Simulation summary

formula & symmetry & case & expt. & method & remark & result \\
\hline
Fr2AgBiBr3Cl3 & Fmm2 & - & - & PET-MAD-S 1.6 (machine-learned potential) & - & polycrystalline shear modulus in the Voigt-Reuss-Hill approximation 10.29 GPa; isotropic Young's modulus in the Voigt–Reuss–Hill (VRH) scheme 27.41 GPa; highest zone-center phonon frequency of the computed cell 236.5 cm^-1; Poisson's ratio (Voigt–Reuss–Hill average) 0.332; v$_L$ (polycrystal) 2.747 km/s; transverse elastic wave velocity in the polycrystal 1.377 km/s \\
TaRuCoMg & No. 216 & - & - & DFT (r2SCAN) & - & density of states within about 0.2 eV of the Fermi energy 0.133 states/eV per atom; ħω_p (directional average) 1.517 eV; (ρλ)_avg over directions 74.87 10⁻¹⁶ Ω m² \\
Ag$_6$Al & No. 12 & - & - & DFT (r2SCAN) & - & cell volume per atom 16.9 Å³ per atom \\
VW2C2 & Immm & - & - & DFT (PBEsol) & - & density of states within about 0.2 eV of the Fermi energy 0.446 states/eV per atom; polycrystalline shear modulus in the Voigt-Reuss-Hill approximation 171.4 GPa; isotropic Young's modulus in the Voigt–Reuss–Hill (VRH) scheme 433.3 GPa; Poisson's ratio (Voigt–Reuss–Hill average) 0.264; v$_L$ (polycrystal) 6.317 km/s; transverse elastic wave velocity in the polycrystal 3.579 km/s \\
wolframite-type indium orthovanadate & No. 13 & (100) in-plane biaxial strain of +0.75% & - & PET-OMat-S (machine-learned potential) & - & E$_{strain}$ 0.926 meV/atom; mean in-plane stress (negative in compression) 1.711 GPa \\
SrLaO$_4$ & No. 8 & (100) in-plane biaxial strain of +0.75% & - & PET-OMat-S (machine-learned potential) & - & cell volume per atom 16.9 Å³ per atom \\
InB5P6 & R3 & - & - & SCAN & - & electron effective mass m* 0.33 m₀ \\
Pt2CuIn & Fm-3m & - & - & hybrid DFT (HSE06) & without LO-TO splitting & highest Γ-point phonon frequency 178 cm^-1 \\
ordered CaAuAs$_{0.5}$Sb$_{0.5}$ & No. 156 & - & - & PET-MAD-S 1.6 (machine-learned potential) & - & bulk modulus B$_0$ 54 GPa \\
Rb$_2$MnI$_4$ & No. 139 & - & - & hybrid DFT (HSE06) & - & calculated VBM–CBM gap 3.63 eV \\
Au2CdSiSe2Te2 & Fmm2 & - & - & PBEsol0 & - & cell volume per atom 27.0 Å³ per atom \\
MgGe$_3$S$_2$Se$_2$ & No. 166 & - & - & DFT (PBEsol) & - & bulk modulus B$_0$ 70 GPa \\
ordered Ge$_{0.7}$Si$_{0.3}$ & No. 160 & (11-20) in-plane biaxial strain of +1.6% & - & Tersoff (force field) & without LO-TO splitting & highest Γ-point phonon frequency 479 cm^-1 \\
Mg$_3$Zr & No. 123 & - & - & DFT (LDA) & - & formation energy 0.00 eV/atom \\
Ba$_2$YAg$_5$S$_6$ & No. 12 & (010) in-plane biaxial strain of +1% & - & DFT (r2SCAN) & - & lowest zone-center optical phonon frequency (negative if imaginary) 31.87 cm^-1 \\
LiRuCl$_6$ & No. 148 & - & - & SevenNet-l3i5 (machine-learned potential) & not the ground state & formation energy -0.75 eV/atom \\
PdPtAgGa & No. 139 & - & - & r²SCAN+D3(BJ)+SOC & - & density of states within about 0.2 eV of the Fermi energy 0.258 states/eV per atom \\
Sn$_5$C & No. 187 & - & - & DFT (PBEsol) & - & lowest zone-center optical phonon frequency (negative if imaginary) 14.51 cm^-1 \\
In$_3$BN$_4$ & No. 215 & - & - & hybrid DFT (HSE06) & - & Poisson's ratio (Voigt–Reuss–Hill average) 0.291; v$_L$ (polycrystal) 6.605 km/s; transverse elastic wave velocity in the polycrystal 3.587 km/s; θ$_D$ from elastic constants 515.2 K \\
Al$_3$P$_2$As & No. 119 & (001) in-plane biaxial strain of +3% & - & DFT (LDA) & - & E$_{strain}$ 13.55 meV/atom; mean in-plane stress (negative in compression) 3.382 GPa \\
Rb4Li4TeSe3 & I4mm & - & - & hybrid DFT (HSE06) & - & calculated VBM–CBM gap 3.16 eV \\
AuAsTe4 & C2/m & at 3 GPa & - & DFT (r2SCAN) & - & largest Te–ligand distance in the first coordination shell 3.228 Å; volume strain ε$_V$ -4.104 % \\
K$_4$Ca$_4$BiAs$_3$ & No. 107 & - & - & DFT (PBEsol) & - & direction-averaged optical dielectric constant 6.248; static refractive index n(0) averaged over directions 2.500 \\
VMo & No. 123 & 3:3 superlattice & - & PET-OMAD-S (machine-learned potential) & - & bulk modulus B$_0$ 213 GPa \\
SrLi4P2 & R-3m & - & - & HISS & - & cell volume per atom 17.6 Å³ per atom \\
Hf$_2$Al & No. 194 & - & - & PET-MAD-S 1.6 (machine-learned potential) & without LO-TO splitting & highest Γ-point phonon frequency 292 cm^-1 \\
Co$_5$Ti & No. 38 & - & - & PET-OMat-S (machine-learned potential) & - & highest zone-center phonon frequency of the computed cell 272.0 cm^-1 \\
BaPdNiAl & R3m & - & - & DFT (r2SCAN) & - & bulk resistivity at room temperature 23.8 μΩ·cm \\
LaAu$_2$ZnGa$_2$ & No. 164 & - & - & SevenNet-0 (machine-learned potential) & - & cell volume per atom 20.3 Å³ per atom \\
ordered Ti$_2$Sn$_{0.5}$Ge$_{0.5}$AsTe$_2$ & No. 121 & external pressure of 6 GPa & - & r²SCAN+D3(BJ) & - & volume strain ε$_V$ -5.451 % \\
c-boron nitride & - & shear strain of +0.75% between the [110] and [001] directions & unstrained BN (zincblende, F-43m): band gap 6.4 eV (300 K) & hybrid DFT (HSE06) & - & calculated VBM–CBM gap 5.90 eV \\
Ti$_3$Rh$_5$ & No. 123 & - & - & DFT (PBEsol) & - & formation energy -0.62 eV/atom \\